Task: estimate the PBEsol result for thenardite (Na2SO4) (Fddd) (+3% biaxial strain in the (001) plane).
Answer: electron effective mass m* 0.53 m_0

Task: estimate the GFN1-xTB (tight binding) result for orthorhombic HfZrTi2S8 (No. 35) (remark: doubtful: the gap is so narrow that the bands may be inverted).
Answer: electron effective mass m* 3.06 m_0

Q: What does LDA give for Cs2Sn2Cl3Br3 (P4mm) (+0.8% biaxial strain in the (110) plane)?
A: The electron effective mass m* is 0.39 m_0.

Q: What does r²SCAN+D3(BJ) give for monoclinic WMo3S6Se2 (No. 6) (under uniaxial strain of +1% in the [010] direction) (remark: doubtful)?
A: The electron effective mass m* is 0.66 m_0.

Q: What does PBEsol give for Hf3ZrO8 (Amm2) (+3.38% shear strain between [010] and [100])?
A: The electron effective mass m* is 0.88 m_0.

Task: estimate the LDA result for tetragonal MgSn2ZnO4 (No. 129) (P = 3 GPa) (remark: doubtful).
Answer: electron effective mass m* 0.61 m_0

Task: estimate the r²SCAN+D3(BJ) result for Tl3AlGa2S3Se3 (Cm).
Answer: electron effective mass m* 0.13 m_0

Q: What does r²SCAN give for cubic Pb2ZrHfO6 (No. 225)?
A: The electron effective mass m* is 0.29 m_0.